First-principles data

We ran harmonic transition-state theory on rev-vdW-DF2 on the step 1,3-cyclohexadiene* → cyclo[CH2CHCHCHCHCH]* + H* on Ir(111) bearing a precoverage of 5.8 CO per nm² (1.03 nm² cell, chd: 1,3-cyclohexadiene) (remark: this method missed its lab check on clean surfaces' barriers; the layer rearranges into a higher form than its reference, and a lower one may exist; may be too fast, as any rise to the separated fragments isn't counted) and found that its log10 of the forward rate constant in s⁻¹ (200 °C) is 7.6, its log10 of the forward rate constant in s⁻¹ (300 °C) is 8.5 and its log10 of the forward rate constant in s⁻¹ (400 °C) is 9.2.

When the reaction Al(CH3CH(CH2)CH3)Cl* → Al(CH3CH(CH2)CH3)* + Cl* on Al/Cu-terminated θ-CuAl2(101) is calculated with harmonic transition-state theory on rev-vdW-DF2 (remark: this method missed its lab check on barriers), the log10 of the forward rate constant in s⁻¹ (200 °C) is 8.9, the log10 of the forward rate constant in s⁻¹ (300 °C) is 9.6, the log10 of the forward rate constant in s⁻¹ (400 °C) is 10.1 and the log10 of the backward rate constant in s⁻¹ (300 °C, per site at unit coverages) is 9.8.